Q: What does rMS-RPBEl give for In2Al4N3As3 in P3m1 (+1.5% shear strain between [0001] and [1-100])?
A: The density of states within about 0.4 eV of the Fermi level is 0.081 states/eV per atom.